DFT results

Formula & Symmetry & System & Theory & Remark & Result \\
\hline
Zr3NbGa2C2 & P3m1 & (11-20) surface, 4.9 Å film & r²SCAN+D3(BJ)+SOC & doubtful: it includes the strain energy of another functional's geometry & surface formation energy 2.40 J/m^2 \\
hexagonal WC & P-6m2 & Ru substituting for W, 1 in 18 & HSE & - & DOS within ~0.4 eV of E$_F$ 0.084 states/eV per atom \\